## Si$_2$N$_2$O (disilicon dinitride oxide) (space group Cmc2$_1$), Sb incorporated on the Si sublattice, charge -1, atom: N with 2 Si at 1.68 to 1.70 Å and 1 Sb at 2.07 Å, 2.1 Å from the defect
r²SCAN results
ground-state Bader charge of N: -2.11 e
N Bader charge variation ΔQ with respect to the perfect lattice: 0.20 e

## the aqueous reaction H2O + GeH(GeH3)2(SiH3) → GeH(OH)(GeH3)2 + SiH4, undissociated molecules at 1 mol/L in pure water, no explicit solvent
PBE0-D3(BJ)/SMD//B3LYP-D4 results
remark: checked against only a few measurements
change in Gibbs energy on reaction at 25 °C: 16.1 kJ mol⁻¹

## HfZrO4 (space group P21), interstitial Si, an ordered alloy
HSE results
remark: a lower state may be missing; a further charge may be stable; the guest may have taken a host atom's site; this method missed its lab check
lowest stable defect charge state: -4 e

## gas-phase dissociation α-terpinene → C7H9 (SMILES CC1=CC=[C]CC1) + iPr, parent molecule: 1-isopropyl-4-methyl-1,3-cyclohexadiene
CCSD(T)//ωB97X-D3(BJ) results
remark: not checked against measurements
bond dissociation energy at 0 K: 4.28 eV